Calculations on Sb2Si3O9 (#176) with r2SCAN+rVV10 yield an ab-plane effective electron mass of 3.8 m0 and an electron effective mass along [001] of 0.73 m0. Calculations on BaB2S4 (#14) with r²SCAN yield a m_n* at 20° to the bc-plane normal of 0.73 m0, a conduction-band effective mass at 20° from the c axis of 1.2 m0 and an electron effective mass along [010] of 1.8 m0. Calculations on sodium cobalt phosphate (#14) with r2SCAN+U yield an effective electron mass at 7° to the a direction of 8.9 m0, an electron effective mass m_e* at 7° from the (001) normal of 14 m0 and an electron effective mass along [010] of 26 m0. Calculations on C16H32N2O9 (#5) with r2SCAN+rVV10 yield an electron effective mass along [010] of 2.0 m0, an electron effective mass along an axis tilted 25 degrees from [10−1] of 2.5 m0 and an electron effective mass along an axis tilted 10 degrees from [101] of 12 m0. Calculations on CeAgNa2Br8 (#2) with r2SCAN+rVV10 yield a conduction-band effective mass at 19° from the c axis of 14 m0 and an effective electron mass at 22° to the a direction of 18 m0. Calculations on CdAt (#164) with r2SCAN+rVV10 yield an ab-plane effective electron mass of 0.15 m0 and an electron effective mass along [001] of 0.11 m0. With r2SCAN+rVV10, we obtain for U3PaTl3S8 (#166) an ab-plane effective electron mass of 0.39 m0 and an electron effective mass along [001] of 3.2 m0. With r²SCAN, we obtain for Hf2BaO5 (#12) an electron effective mass along [010] of 0.77 m0, a m_n* at 20° to the bc-plane normal of 1.3 m0 and a conduction-band effective mass at 20° from the c axis of 2.3 m0. With r2SCAN+rVV10, we obtain for BaHfS3 (R-3) an ab-plane effective electron mass of 1.9 m0 and an electron effective mass along [001] of 0.62 m0. Calculations on KTl2ZnF5 (Immm) with r²SCAN yield an electron effective mass along the a axis of 0.47 m0, an electron effective mass along [010] of 0.67 m0 and an electron effective mass along [001] of 4.0 m0. With r2SCAN+U, we obtain for Sr6YCrB6O18 (#148) an ab-plane effective electron mass of 8.4 m0 and an electron effective mass along [001] of 16 m0. Calculations on VTl2I4Cl2 (#12) with r2SCAN+U+rVV10 yield a m_n* at 3° to the bc-plane normal of 3.6 m0, a conduction-band effective mass at 3° from the c axis of 7.7 m0 and an electron effective mass along [010] of 8.9 m0. Calculations on EuB2F8 (#12) with r²SCAN yield a conduction-band effective mass at 4° from the c axis of 0.73 m0, an electron effective mass along [010] of 1.2 m0 and a m_n* at 4° to the bc-plane normal of 1.2 m0. Calculations on VBi3O7 (#2) with r²SCAN yield an electron effective mass along an axis tilted 27 degrees from [1−10] of 3.8 m0 and an electron effective mass along an axis tilted 4 degrees from [110] of 4.3 m0. With r2SCAN+rVV10, we obtain for Rb5PuO4 (P-1) a m_e* (⊥ ab) of 0.24 m0, an electron effective mass along the a axis of 0.75 m0 and an electron effective mass along [010] of 0.87 m0. Calculations on Al2HgO4 (#82) with r²SCAN yield an ab-plane effective electron mass of 0.38 m0 and an electron effective mass along [001] of 0.43 m0. Calculations on Na2SnGe2O8H2 (#2) with r²SCAN yield an electron effective mass at 13° from the b axis of 0.38 m0, a m_n* at 14° to the bc-plane normal of 0.42 m0 and a conduction-band effective mass at 6° from the c axis of 0.48 m0. With r2SCAN+rVV10, we obtain for CeBr3F (#51) an electron effective mass along the a axis of 8.2 m0 and an electron effective mass along [010] of 32 m0. Calculations on V4Cs2O9 (#122) with r2SCAN+U yield an ab-plane effective electron mass of 29 m0. With r2SCAN+U, we obtain for NaInUCl6 (P-31c) an ab-plane effective electron mass of 27 m0 and an electron effective mass along [001] of 30 m0. Calculations on Bi3O4F (C2/c) with r²SCAN yield a conduction-band effective mass at 20° from the c axis of 0.40 m0, an electron effective mass along [010] of 0.52 m0 and an electron effective mass along an axis tilted 12 degrees from [101] of 2.1 m0. Calculations on Nd3Ba3NaSi6O20 (#40) with r²SCAN yield an electron effective mass along [010] of 0.51 m0, an electron effective mass along [001] of 0.51 m0 and an electron effective mass along the a axis of 0.52 m0. With r2SCAN+rVV10, we obtain for PaCuKTe3 (#63) an electron effective mass along the a axis of 4.3 m0, an electron effective mass along [010] of 5.9 m0 and an electron effective mass along [001] of 9.4 m0. Calculations on α-BeI2 (Ibam) with r2SCAN+rVV10 yield an electron effective mass along the a axis of 0.69 m0, an electron effective mass along [010] of 0.84 m0 and an electron effective mass along [001] of 1.4 m0.